Simulation summary

- AlB4P4Sb (I-4): MS0 formation energy -0.30 eV per atom